Calculated properties

Within PBEsol on rescaled r2SCAN geometries, the bound O–vacancy pair, with the vacancy on the Si site, in NiSi (nickel monosilicide) (Pnma) (remark: not checked against measurements) is found to have a log₁₀(N$_{vac}$/N$_{host}$) for a trapped O fraction of 0.5 at T = 100 °C of -15.4, a log₁₀(N$_{vac}$/N$_{host}$) for a trapped O fraction of 0.5 at T = 400 °C of -8.7 and a log₁₀(N$_{vac}$/N$_{host}$) for a trapped O fraction of 0.5 at T = 800 °C of -5.5. The reaction Mg-O + NH3 → Mg-NH2 + H-O of one molecule with one Mg-O bond in CaMgSi$_2$O$_6$ (amorphous) (at one 2.1 Å bond picked for a low transition state, with the attacked Mg bonded to 5 O, and the leaving O to 1 Si, 2 Mg and 1 Ca at angles of 94°, 96° and 163° to the bond) was studied in transition-state theory on r2SCAN+rVV10 (remark: not checked against measurements; a learned potential made the glass; other bonds change too; may be several orders of magnitude too high; the search is unsure in glasses with a metal; no tunnelling or back reaction), where its intrinsic rate constant at 25 °C with the molecule in place at the bond (log10 of the value in s⁻¹) equals -7.0 and its log10 of the rate in s⁻¹, normalized per bond, at the equilibrium gas loading for 1 bar and 25 °C equals -9.1. The reaction Si-O + HBr → Si-Br + H-O of one molecule with one Si-O bond in Hf$_2$Si$_2$O$_5$N$_2$ (amorphous) (cleaving one typical 1.68 Å bond, attacked Si center with 2 O and 2 N ligands, leaving O linked to 1 Si and 2 Hf, angles to the bond at the leaving atom 92° and 127°) was studied in r2SCAN+rVV10 (remark: a learned potential made the glass), where its calculated E$_g$ (Γ point, unreacted cell without the molecule) equals 3.14 eV. An In atom (bonded to 4 O; 3.60 Å from the defect) at an O vacancy (charge 0; the missing O was bonded to 4 In; nearest metals In at 1.9 Å, In at 2.0 Å, In at 2.4 Å, In at 2.5 Å and In at 3.6 Å) in a-In$_2$O$_3$ was studied in DFT-r2SCAN (remark: such values missed their lab check, which had only other elements; a learned potential made the glass; it may ionize in a larger cell), where its QCC C_Q for In-115 equals 264 MHz and its asymmetry η$_Q$ of the quadrupole coupling tensor equals 0.80. An S atom (in C8H19MoN2S; bonded to H and Mo; accepting an H bond from O) of the adsorbed product of the step O-Mo(NtBu)2(NMe2)* + H2S → O-Mo(NtBu)2(SH)* + HNMe2 (earlier: Mo(NtBu)2(NMe2)2 binds at O-H and loses NMe2 as HNMe2) on α-cristobalite SiO$_2$(101) with 4.9 Q³ silanols/nm² (adsorbate coverage of 0.61 per nm²) was studied in r2SCAN+rVV10 (remark: the product may have lower forms), where its S–H bond length equals 1.35 Å, its S–Mo bond length equals 2.37 Å, its H···A hydrogen-bond length (accepted from O) equals 2.33 Å and its vertical distance above the highest heavy atom of the adsorbate-free surface equals 2.5 Å. An O atom (bonded to 1 In and 2 Ga; 3.79 Å from the defect) at interstitial H (charge +1; as a hydroxyl; nearest metals Zn at 2.3 Å, Zn at 2.5 Å, In at 2.6 Å, In at 2.8 Å and In at 2.8 Å) in In-Ga-Zn oxide (amorphous, 3:1:1 metal atomic ratio) was studied in HSE06 on r2SCAN geometries (remark: such values missed their lab check; a learned potential made the glass; includes a lasting rearrangement of the glass), where its C_Q (e²qQ/h) of ¹⁷O equals 5.68 MHz. A surface Si atom (bonded to 3 C, and to O of the adsorbate; 0.1 Å above the adsorbate-free surface's top heavy atom) beside reacted H2O (split into OH (on Si) and H (on C)) on bare 4H-polytype SiC(11$\bar{2}$0) (adsorbate coverage of 0.93 per nm²) was studied in PBEsol ΔSCF on r2SCAN+rVV10 geometries (remark: other products may be lower), where its Si 2p3/2 BE (vs. E$_{vac}$ of the adsorbate-free surface, one-point calibration to experiment) equals 105.36 eV and its Si 2p3/2 core-level shift with respect to the substrate line equals -0.21 eV. Within harmonic transition-state theory on r2SCAN+rVV10//rev-vdW-DF2, the surface reaction CH$_3$OH_ads → CH$_3$O_ads + H_ads on Rh(111) with 11.9 × 10¹⁴ cm⁻² of preadsorbed O (supercell area of 1.01 nm²) (remark: the same calculation in rev-vdW-DF2 missed its lab check on clean surfaces' barriers; the slab's lower magnetic state isn't used) is found to have a log10(k$_1$/s⁻¹), forward step, T = 200 °C of -1.0, a log10(k$_1$/s⁻¹), forward step, T = 300 °C of 1.5, a log10(k$_1$/s⁻¹), forward step, T = 400 °C of 3.2, a log10 of the site-normalized backward rate constant in s⁻¹ at unit coverages, 300 °C of 10.2 and a log10 of the reactive uptake coefficient at 300 °C, excluding site blocking by the layer of -6.8. Within harmonic transition-state theory on r2SCAN+rVV10//rev-vdW-DF2, the reaction Al(N(CH3)2)2(acac)* → Al(N(CH3)2)2* + acac* on Al/Cu-terminated θ-CuAl2(101) (acac: acetylacetonate) (remark: the same calculation in rev-vdW-DF2 missed its lab check on barriers; the surface itself rearranges) is found to have a log10(k$_1$/s⁻¹), forward step, T = 200 °C of 3.8, a log10(k$_1$/s⁻¹), forward step, T = 300 °C of 5.5, a log10(k$_1$/s⁻¹), forward step, T = 400 °C of 6.7, a log10 of the site-normalized backward rate constant in s⁻¹ at unit coverages, 300 °C of 9.8 and a log10 γ at 300 °C, γ = reaction probability per gas-surface collision of 0.0. Within r2SCAN+rVV10, C2H6 adsorbed on bare Cu(100) (coverage 0.99 per nm², intact) is found to have a Bader net charge on the adsorbed molecule or its fragments of -0.03 e and a work function change upon adsorption of -0.30 eV. the gas-phase reaction Al(CH3CH(CH3)O)(CH3)2 + Si(NH2)(OSiH3)3 → Al(NHSi(OSiH3)3)(CH3)2 + CH3CH(CH3)OH (second reactant: a molecular model of an amino group on oxide; surface modeled: silicon oxynitride) was studied in collision-limit rate theory on PBE0-D3(BJ)//ωB97X-D3(BJ) (remark: not checked against measurements; no saddle was found, and the real rate may be far lower; the pair has a much lower bound form, so the molecule may stay on the site instead; the new group bends back onto the metal, which a surface may not allow; the path was sought to a higher form of the product, so it may be slower), where its log10 of an upper limit on the rate constant (cm³ molecule⁻¹ s⁻¹) at 100 °C in the high-pressure limit equals -13.0, its log10 of an upper limit on the rate constant (cm³ molecule⁻¹ s⁻¹) at 200 °C in the high-pressure limit equals -12.6, its log10 of an upper limit on the rate constant (cm³ molecule⁻¹ s⁻¹) at 300 °C in the high-pressure limit equals -12.3 and its log10 of an upper limit on the rate constant (cm³ molecule⁻¹ s⁻¹) at 400 °C in the high-pressure limit equals -12.0. Within r2SCAN+rVV10, a surface Si atom (bonded to 3 N, and to N of the adsorbate; 0.2 Å below the adsorbate-free surface's top heavy atom; one of 2 alike) beside reacted Ta(NMe2)5 (split into C8H23N4Ta (on N and Si), H (on N) and C2H6N (on Si)) on clean β-Si$_3$N$_4$(0001) slab (adsorbate coverage of 0.67 per nm²) (remark: the surface is metastable, as it has a lower form; other products may be lower) is found to have a shortest Si-N bond distance of 1.68 Å, a max. Si-N bond distance of 1.79 Å and a Si(surface)-N(adsorbate) bond distance of 1.84 Å. Within PBEsol ΔSCF on HSE06 geometries, a C atom (bonded to 4 Si at 1.88 to 1.91 Å; 2.8 Å from the defect's centre; 1.3 Å into the 4H-SiC from the interface at the Si face (0001) of 4H-SiC) at interstitial H (charge 0; spin moment 1 μB; 1.5 Å into the amorphous SiO2 from the interface at the Si face (0001) of 4H-SiC) in a stack of nitrided SiO2 on the polar faces of 4H-SiC (remark: atoms' shifts narrowly missed their lab check; one small model of the interface; includes a wider rearrangement of the stack; atoms move off their sites) is found to have an initial-state C 1s CLS vs. the mean line of the defect-free 4H-SiC interior of 0.14 eV and a final-state contribution to the C 1s core-level shift relative to the mean line inside defect-free 4H-SiC of 0.01 eV. Within transition-state theory on rev-vdW-DF2 with r2SCAN+rVV10's prefactor, a single S adatom on bare AlN(10-10) (remark: the same calculation in r2SCAN+rVV10 missed its lab check on barriers; assumes that the spin changes freely along the path) is found to have a Γ$_{hop}$ per path in the easiest direction at 25 °C of 9.1e-12 s⁻¹, a Γ$_{hop}$ per path in the easiest direction at 100 °C of 6.6e-07 s⁻¹, a Γ$_{hop}$ per path in the easiest direction at 250 °C of 0.23 s⁻¹ and a Γ$_{hop}$ per path in the easiest direction at 400 °C of 270 s⁻¹. A complex of zinc replacing gallium and calcium replacing gallium (ZnGa–CaGa) in wurtzite gallium(III) nitride (charge -1, spin 1/2, about Cs symmetry, nucleus: N with 3 Ga at 1.91 to 1.92 Å and 1 Zn at 2.00 Å, 3.11 Å from the atom with the most spin, mean of 2 alike) was studied in DFT-HSE06, where its ¹⁴N isotropic hyperfine coupling constant equals 1.90 MHz, its nitrogen-14 anisotropic hyperfine parameter (A∥ − a)/2 equals 1.43 MHz, its C$_Q$(¹⁴N) equals -0.78 MHz, its asymmetry of the EFG tensor equals 0.20, its Voronoi spin population of the atom equals 0.023 electrons and its s-projected spin magnetization within the atom's PAW sphere equals 0.001 electrons. A complex of nitrogen replacing oxygen and fluorine replacing oxygen (NO–FO) in HfO$_2$ (hafnium dioxide) (Pca2$_1$) (charge +1, spin 1/2, on the O site with 3 Hf at a mean 2.10 Å and the O site with 3 Hf at a mean 2.10 Å, about C1 symmetry, nucleus: F with 3 Hf at 2.13 to 2.34 Å, part of the defect, 2.86 Å from the atom with the most spin) was studied in DD-PBE0 on HSE06 geometries (remark: the electron may be partly the host's own), where its ¹⁹F isotropic hyperfine interaction A$_{iso}$ equals -7.23 MHz, its anisotropic ¹⁹F hyperfine constant b (A∥ = a + 2b) equals 1.84 MHz and its Voronoi spin population of the atom equals -0.002 electrons. Silver replacing zirconium (AgZr) in HfZrO$_4$ (hafnium zirconate) (P$\bar{1}$) (ordered phase of the alloy) was studied in DD-RSH-CAM, where its minimum Ag–O interatomic distance in charge state +1 equals 1.94 Å, its displacement of Ag from the lattice site in charge state +1 equals 0.64 Å, its minimum Ag–O interatomic distance in charge state -1 equals 1.93 Å, its displacement of Ag from the lattice site in charge state -1 equals 0.75 Å, its minimum Ag–O interatomic distance in charge state -2 equals 2.06 Å and its displacement of Ag from the lattice site in charge state -2 equals 0.50 Å. An O atom (bonded to 2 In and 2 Zn; 4.00 Å from the defect) at an O vacancy with one H 2.6 Å away (charge -1; as H on metal; the missing O was bonded to 3 In and 1 Zn; the metals nearest to the vacant site are In at 1.8 Å, Zn at 2.3 Å, In at 2.3 Å, In at 2.6 Å and Zn at 2.8 Å) in In-Ga-Zn oxide (amorphous, 2:1:3 metal atomic ratio) was studied in HSE06 on r2SCAN geometries (remark: such values missed their lab check; a learned potential made the glass; it may ionize in a larger cell; metals trap two of the electrons, and in HSE06 such forms are almost never as stable as charge +1), where its C_Q (e²qQ/h) of ¹⁷O equals 3.66 MHz. Within DFT-r2SCAN, a Ga atom (bonded to 4 O; 3.95 Å from the defect) at an O vacancy (charge +2; the missing O was bonded to 4 Ga; nearest metals Ga at 2.1 Å, Ga at 2.2 Å, Ga at 2.3 Å, Ga at 2.5 Å and Ga at 3.4 Å) in amorphous Ga2O3 (remark: such values missed their lab check; a learned potential made the glass) is found to have a ⁷¹Ga quadrupolar coupling constant C_Q of 8.6 MHz and an asymmetry η$_Q$ of the quadrupole coupling tensor of 0.58. Within DFT-r2SCAN, the 11 O atoms (those within 4 Å of the defect) at an O vacancy (charge +2; the missing O was bonded to 1 In, 1 Ga and 2 Zn; nearest metals Ga at 2.3 Å, Zn at 2.3 Å, Zn at 2.5 Å, In at 2.6 Å and Zn at 3.1 Å) in amorphous In-Ga-Zn oxide (In:Ga:Zn = 3:2:1) (remark: not checked against measurements; a learned potential made the glass; without the cell's charged background, about 0.2 eV higher per unit of positive charge) is found to have a site-averaged initial-state O 1s CLBE shift relative to the same sites without the defect of 0.23 eV. Within transition-state theory on RPBE with r2SCAN+rVV10's prefactor, a single Sb atom adsorbed at an A-type, square-microfaceted step of Os(0001) (remark: the same calculation in r2SCAN+rVV10 missed its lab check on barriers) is found to have a hopping rate per path for step descent at 25 °C of 9.5e+09 s⁻¹ and a hopping rate per path for step descent at 100 °C of 2.7e+10 s⁻¹. Within r2SCAN+rVV10, an isolated Si atom on free-standing pristine single-layer 1H-WS$_2$ (remark: barely checked against measurements; a lower state that displaces an atom of the sheet isn't counted) is found to have a binding energy at the most stable site (relative to the free atom, positive if bound) of 1.33 eV. a shorted metal-ferroelectric-metal structure of Pca2_1 Hf$_{0.5}$Zr$_{0.5}$O$_2$(001) with W(110) as top and bottom electrodes (8-cation-layer film, cation-ordered, strained bcc W electrodes matching the film, abrupt single domain, cubic fluorite taken as zero polarization, Nb in place of W in the top electrode's first plane, the top interface at the head of P) was studied in PBEsol with a finer k-mesh on r2SCAN+rVV10 geometries (remark: the same calculation in HSE06 missed its lab check), where its Schottky barrier for electrons Φ$_{Bn}$ (P away from the contact) equals 1.23 eV, its n-type Schottky barrier with polarisation pointing towards the interface equals 1.01 eV, its hole barrier height for polarization directed away from the interface equals 2.82 eV and its Φ$_p$ (P pointing toward the interface) equals 3.04 eV. The mean spectrum of 8 random O atoms in amorphous In-Zn oxide (In:Zn = 1:5) (defect-free, quenched sample 2, 1 eV broadening, energy scale calibrated to ZnO's measured peak) was studied in r2SCAN with a full core hole (remark: not checked against measurements; a learned potential made the glass), where its O K-edge σ$_{abs}$ at peak 1 of 2 equals 0.95 Mb and its O K-edge absorption cross section at the 2nd of 2 peaks equals 0.88 Mb. Within PBE0-D3(BJ)//ωB97X-D3(BJ), the vapor-phase conversion of HfF$_4$ and BCl$_3$ into HfClF$_3$ and BCl$_2$F by exchange of ligands (remark: not checked against measurements) is found to have a H(TS) − ΣH(isolated starting reactants) at 298 K for step 1 of 2 on the singlet path of -8.0 kJ mol⁻¹. A Ga atom (bonded to 4 O; 3.72 Å from the defect) at an O vacancy holding one H (charge -1; as H on metal; the missing O was bonded to 1 In, 2 Ga and 1 Zn; nearest metals Ga at 1.7 Å, Zn at 2.1 Å, In at 2.3 Å, Ga at 2.6 Å and Ga at 3.4 Å) in In-Ga-Zn oxide (amorphous, 1:4:1 metal atomic ratio) was studied in LAK on r2SCAN geometries (remark: such values missed their lab check; a learned potential made the glass; metals trap two of the electrons, and in HSE06 such forms are almost never as stable as charge +1; includes a lasting rearrangement of the glass), where its ⁷¹Ga quadrupolar coupling constant C_Q equals -18.7 MHz. Within HSE06 ΔSCF on r2SCAN+rVV10 geometries, an N atom (in C11H24HfN3; bonded to H, 2 C and Hf; donating an H bond to O) of reacted HfCp(NMe2)3 (turned into C11H24HfN3 (with H from the slab, on O)) on hydroxylated monoclinic ZrO$_2$($\bar{1}$11) surface (4.5 bridging OH/nm²) (adsorbate coverage of 0.75 per nm²) (remark: not checked against measurements; other products may be lower) is found to have a core-level shift of N 1s, referenced to N bonded to 2 C and Hf in isolated HfCp(NMe2)3, mean of 3 such atoms of 1.11 eV. Interstitial zinc ($\mathrm{Zn_{i}}$) in Al$_2$SbAs (P$\bar{4}$m2) (ordered phase of the alloy) was studied in r2SCAN+rVV10 with HSE06 band edges (remark: a lower state may be missing; spin-orbit coupling matters here, and is left out), where its (2+/+) CTL above the VBM equals 0.37 eV, its (2+/+) CTL below the CBM equals 0.96 eV, its (+/0) CTL above the VBM equals 0.87 eV and its (+/0) CTL below the CBM equals 0.46 eV. the reaction Ru(EtCp)(dmpd)* → Ru(CH3C(CH)CHC(CH2)CH3)(EtCp)* + H* on Ru(0001) precovered with 7.5 CO per nm² (1.59 nm² cell, dmpd: 2,4-dimethylpentadienyl) was studied in harmonic transition-state theory on optB88-vdW//rev-vdW-DF2 (remark: the same calculation in rev-vdW-DF2 missed its lab check on clean surfaces' barriers; any barrier to entering the layer is left out; may be too fast, as any rise to the separated fragments isn't counted), where its log10 of the reactive uptake coefficient at 300 °C, excluding site blocking by the layer equals 0.0. The reaction Ge2H6(g) → Ge2H5* + H* (dissociative adsorption) at the two atoms of one dimer (bare Ge and bare Ge) on Ge(001)-(2×1):Cl surface, apart from the reacting sites (2.56 nm² supercell) was studied in transition-state theory on r2SCAN+rVV10 (remark: this method missed its lab check on barriers), where its log10 of the gas-surface reaction rate in s⁻¹ per free site at a reactant gas pressure of 1 Torr and 300 °C equals 3.6, its log10 of the gas-surface reaction rate in s⁻¹ per free site at a reactant gas pressure of 1 Torr and 400 °C equals 3.3, its log10 of the gas-surface reaction rate in s⁻¹ per free site at a reactant gas pressure of 1 Torr and 500 °C equals 3.1, its log10(k/s⁻¹) from the adsorbed state at 300 °C equals 7.6, its log10(k/s⁻¹) from the adsorbed state at 400 °C equals 8.3 and its log10(k/s⁻¹) from the adsorbed state at 500 °C equals 8.9. An O atom (bonded to 1 In and 3 Zn; 3.53 Å from the defect) at an O vacancy holding one H (charge -1; as H on metal; the missing O was bonded to 1 In and 2 Zn; nearest metals Zn at 1.6 Å, Zn at 1.8 Å, In at 1.8 Å, In at 2.8 Å and Zn at 2.8 Å) in In-Ga-Zn oxide (amorphous, 1:1:4 metal atomic ratio) was studied in LAK on r2SCAN geometries (remark: such values missed their lab check; a learned potential made the glass; metals trap two of the electrons, and in HSE06 such forms are almost never as stable as charge +1; the sign means little, as η is near 1), where its C_Q (e²qQ/h) of ¹⁷O equals -2.13 MHz. the reaction cyclo[CH(SiI)CHCHCHCH]* → (Cp)* + SiI* on Si-terminated Mo$_5$Si$_3$(110) was studied in rev-vdW-DF2 (remark: this method missed its lab check; a bond is so stretched that an adsorbate may be little more than its pieces; the barrier may be far too high, as the path may not begin at the reactant's lowest pose), where its energy barrier for the surface reaction from the adsorbed initial state equals 0.81 eV.